Crystal; Space group; Functional; Remark; Highest Γ-point phonon frequency [cm^-1]
monoclinic BaRu2O8; C2/m; DFT (PBEsol); without LO-TO splitting; 899
tetragonal BaAg2GaGe; P4/nmm; PET-OMAD-S (machine-learned potential); without LO-TO splitting; 160
monoclinic Pd5AuAl6; P2/m; PET-OMAD-S (machine-learned potential); without LO-TO splitting; 326
tetragonal CaRhSi; P4/nmm; MACE-MPA-0 (machine-learned potential); without LO-TO splitting; 300
orthorhombic Sr2Pd2Ga; Immm; DFT (PBEsol); without LO-TO splitting; 198
orthorhombic Ga2Te5; Cmc2_1; SevenNet-l3i5+D3(BJ) (machine-learned potential); without LO-TO splitting; 232
tetragonal Sc5As4S; I4/m; PET-OMat-S (machine-learned potential); without LO-TO splitting; 253
monoclinic InGaAl3As5; Cm; PET-OMAD-S (machine-learned potential); without LO-TO splitting; 353
tetragonal BaAgSn; P4/nmm; SevenNet-l3i5 (machine-learned potential); without LO-TO splitting; 106
orthorhombic Sc3As2S; Immm; PET-MAD-S 1.6 (machine-learned potential); without LO-TO splitting; 265
InGa3Te2Se2; Cm; SevenNet-l3i5+D3(BJ) (machine-learned potential); without LO-TO splitting; 258
tetragonal La2Ni2Ga; P4/mbm; PET-OMat-S (machine-learned potential); without LO-TO splitting; 160
trigonal CdZn2Se2Te; P3m1; DFT (PBEsol); without LO-TO splitting; 224
tetragonal PdNiP; P4/nmm; MACE-MPA-0 (machine-learned potential); without LO-TO splitting; 414
Fe3Co2Pd; P4/mmm; DFT (PBEsol); without LO-TO splitting; 276
tetragonal PdNiCu4; P4/mmm; DFT (PBEsol); without LO-TO splitting; 274
monoclinic Pt2NiCu3; C2/m; DFT (PBEsol); without LO-TO splitting; 261
GaBi2; I4/mmm; MACE-MPA-0 (machine-learned potential); without LO-TO splitting; 99
tetragonal Mg3SnSe4; I-42m; DFT (PBEsol); without LO-TO splitting; 281
tetragonal Zr5C2N3; I4/mmm; MACE-MPA-0 (machine-learned potential); without LO-TO splitting; 533
orthorhombic CaAu2Al; Pnma; DFT (PBEsol); without LO-TO splitting; 310
Sc3Ir2In3; P-62m; PET-OMAD-S (machine-learned potential); without LO-TO splitting; 255
monoclinic RbLiCd3O4; Cm; MACE-MPA-0+D3(BJ) (machine-learned potential); without LO-TO splitting; 495
V3Mn2Fe; P4/mmm; DFT (PBEsol); without LO-TO splitting; 329
Ti2CoNi2Si4; P3m1; SevenNet-0 (machine-learned potential); without LO-TO splitting; 337
tetragonal Ba4SbBiO; I4mm; DFT (PBEsol); without LO-TO splitting; 242
orthorhombic WRu6Al5; Cmmm; MACE-MPA-0 (machine-learned potential); without LO-TO splitting; 321
tetragonal Na2LiPSe4; I-4; DFT (PBEsol); without LO-TO splitting; 416
orthorhombic Ca2AgN; Cmcm; DFT (PBEsol); without LO-TO splitting; 458
orthorhombic BaAuSn; Imm2; DFT (PBEsol); without LO-TO splitting; 139
rhombohedral In3GaP2Sb2; R3m; PET-MAD-S 1.6 (machine-learned potential); without LO-TO splitting; 343
Ca3Ga2Ge2; Immm; DFT (PBEsol); without LO-TO splitting; 274